tetragonal TiTaNb2Co8 (space group No. 115), point defect V_Nb×, supercell of 24 atoms by DFT (r2SCAN) (remark: doubtful) -> average outward displacement of the defect's nearest neighbors -0.059 Å, largest displacement of a host atom 0.288 Å